Simulation summary

According to r2SCAN meta-GGA, monoclinic Pd4AuIn (C2/m) has a cell volume per atom of 16.0 A^3/atom.
According to rVV10, phosphorus substituting for tellurium (P_Te) (site 6 of 7) in trigonal Zr3TiSeTe7 (P3m1) (1 out of 21) has a substitution energy of 0.52 eV.